rev-vdW-DF2 predicts that PtPdSe<sub>2</sub>S<sub>2</sub> (space group P2<sub>1</sub>) (uniaxial strain ε = -1.5% along [100]) has a distance from Pd to its farthest first-shell neighbor of 2.457 Å and an avg. transverse strain ε<sub>T</sub> of 0.706 %.